LiSrP (P6$_{3}$/mmc) was studied in PBEsol, where its second-order elastic constant C$_{33}$ equals 73.47 GPa, its second-order elastic constant C$_{44}$ equals 40.72 GPa, its polycrystalline Poisson's ratio ν (Hill average) equals 0.178, its polycrystalline longitudinal elastic wave velocity v$_{l}$ equals 5.579 km/s, its shear sound speed (polycrystalline) equals 3.491 km/s and its Debye temperature from elastic constants equals 411.3 K.

Within PBEsol, AlBP$_{2}$ (R3m) (ε_[0001] = +1.6%, uniaxial) is found to have a second-order elastic constant C$_{33}$ of 268.6 GPa, a second-order elastic constant C$_{44}$ of 60.35 GPa, a strain energy of 3.205 meV per atom, a uniaxial stress (+ tensile, − compressive) of 4.071 GPa, a polycrystalline Poisson's ratio ν (Hill average) of 0.215 and a polycrystalline longitudinal elastic wave velocity v$_{l}$ of 8.775 km/s.

Within PBEsol, GeSi$_{3}$ (P$\bar{4}$m2) is found to have a second-order elastic constant C$_{33}$ of 146.5 GPa, a second-order elastic constant C$_{44}$ of 71.38 GPa, a polycrystalline Poisson's ratio ν (Hill average) of 0.224, a theoretical Vickers hardness (H$_{v}$, empirical model) of 8.967 GPa, a polycrystalline longitudinal elastic wave velocity v$_{l}$ of 7.269 km/s and a shear sound speed (polycrystalline) of 4.335 km/s.

InScN$_{2}$ (R3m) was studied in PBEsol, where its second-order elastic constant C$_{33}$ equals 228.1 GPa, its second-order elastic constant C$_{44}$ equals 35.08 GPa, its polycrystalline Poisson's ratio ν (Hill average) equals 0.354, its polycrystalline longitudinal elastic wave velocity v$_{l}$ equals 6.208 km/s, its shear sound speed (polycrystalline) equals 2.953 km/s and its Debye temperature from elastic constants equals 402.7 K.